Calculated properties

chalcopyrite ZnGeSb₂ | DFT-LDA | volume per atom 27.0 Å³ per atom
trigonal HfSSe (P3m1), -1% biaxial strain in the (0001) plane | rVV10 | lowest zone-centre optic mode frequency (negative when imaginary) 14.98 cm-1